Calculations on the band of the rock of CH3 bonded to Si (the 2nd highest in wavenumber of 3 such; one mode per cell) at the reacting site after the step O-H* + SiMe3(OEt) → O-SiMe2(OEt)* + CH4 on hydroxylated α-cristobalite SiO2(101) (single silanols, 4.9 OH/nm²) (simulation cell of 1.6 nm²) with rev-vdW-DF2 (remark: such values missed their lab check in r2SCAN+rVV10; the product may have lower forms) yield a harmonic wavenumber of 719 cm-1.